Simulation summary

formula	space group	functional	ΔHf (incl. SOC) [eV atom⁻¹]	N(EF) including spin-orbit coupling [per eV per atom]
Cm3ReN6	#36	DFT (r2SCAN)	-1.012	0.39
CmIr2P2	#129	DFT (r2SCAN)	-1.014	0.37
CaCm(PO4)2	P-1	DFT (r2SCAN)	-2.880	0.41
Ba2LuCmO6	Fm-3m	DFT (r2SCAN)	-3.129	0.29
MnCmOTe2	#12	DFT (r2SCAN)	-1.660	0.22
GaCm3Br3	#221	r²SCAN+rVV10	-1.285	0.32
CmIr3P	#107	DFT (r2SCAN)	-0.799	0.62
CmZnAl3	I4mm	DFT (r2SCAN)	-0.357	0.34
Sr2Cu2CmRuO9	#156	DFT (r2SCAN)	-1.926	0.10
CrCmOTe2	C2/m	DFT (r2SCAN)	-1.658	0.16
KAgCmTe3	Cmcm	r²SCAN+rVV10	-1.014	0.51